Calculated properties

At the r2SCAN+rVV10 level, a near-interface Si dangling bond with three O back-bonds at SiO2/Si-strained Si0.75Ge0.25(110) (4.3 Å into the amorphous SiO2 from interface 2, total charge 0, reaction: Si• + H2S → Si-SH + H) (remark: one path at one site in one model; the bonds that change differ from those named; an end point may not be fully relaxed; may include a change elsewhere in the stack; only one step of a longer route, starting from an intermediate; not checked against measurements) shows an ETS relative to neutral DB + H2S(g) of 0.26 eV and an energy change from the isolated neutral dangling bond and gaseous H2S to the final state of -0.08 eV.